Calculated properties

amorphous InGaZnO4, O atom (bonded to 1 In, 1 Ga and 2 Zn; to 2 In and 2 Zn without the defect; 3.71 Å from the defect) at an O vacancy holding one H (charge -1; as H on metal; the missing O was bonded to 2 In, 1 Ga and 1 Zn; nearest metals In at 2.1 Å, Ga at 2.1 Å, Zn at 2.2 Å, In at 2.3 Å and Zn at 3.3 Å) / DFT (r2SCAN) (remark: not checked against measurements; a learned potential made the glass; it may ionize in a larger cell; metals trap two of the electrons, and in HSE06 such forms are almost never as stable as charge +1; without the cell's charged background, about 0.2 eV higher per unit of positive charge; with the core hole its sign may differ) / initial-state O 1s binding-energy shift (relative to its element's mean in the defect-free film): -0.04 eV / initial-state O 1s binding-energy shift (relative to the same atom without the defect): -0.24 eV